Computed values

compound	space group	case	theory	surface formation energy [J/m2]
Sm2O2Te	I4/mmm	(101) slab, 3.8-Å-thick slab	PET-OMat-S (machine-learned potential)	0.70